Calculated properties

Calculations on Ta2MnS2Se4 (P3m1) (spins ferromagnetic) with r2SCAN+rVV10 yield a density of states within about 0.4 eV of the Fermi level of 0.381 states/eV per atom, a spin polarisation near the Fermi level of 4.69 % and a largest spin moment on one atom of 3.430 μB. Calculations on Cu5 Nb8 Ru3 (P4mm) with r2SCAN meta-GGA yield a density of states within about 0.4 eV of the Fermi level of 0.691 states/eV per atom, a shear modulus (Hill average) of 55.75 GPa, a Young's modulus (Hill average) of 153.0 GPa, an elastic constant C11 of 302.7 GPa, an elastic constant C12 of 136.5 GPa and an elastic constant C13 of 165.8 GPa. Calculations on Al2 Ge1 Ru2 Ta1 (I4/mmm) with r2SCAN meta-GGA yield a density of states within about 0.4 eV of the Fermi level of 0.394 states/eV per atom. With DFT-LDA, we obtain for Cr₂N (dichromium nitride) (Pbcn) a density of states within about 0.4 eV of the Fermi level of 1.114 states/eV per atom. With r2SCAN+rVV10, we obtain for Se7 Sn5 (P3̄m1) (lattice parameters set to Sn₅Te₇ values) a density of states within about 0.4 eV of the Fermi level of 0.386 states/eV per atom. With HSE06+D3(BJ), we obtain for Sn4S5Te3 (P3m1) (+2% uniaxial strain along [1-100], other dimensions held) a density of states within about 0.4 eV of the Fermi level of 0.162 states/eV per atom. Calculations on Mn1 Pd9 Ta2 (I4/mmm) (-2.4% strain applied along the [100] axis) with DFT (PBEsol) (remark: not the ground state) yield a density of states within about 0.4 eV of the Fermi level of 0.501 states/eV per atom, a spin polarisation near the Fermi level of 5.46 %, a largest spin moment on one atom of 4.164 μB, an energy relative to the unstrained cell of 8.049 meV/atom and a uniaxial stress, positive in tension of -7.532 GPa. With OFR2, we obtain for C5 Ge6 Si5 (Cm) (under 6 GPa pressure) a density of states within about 0.4 eV of the Fermi level of 0.214 states/eV per atom.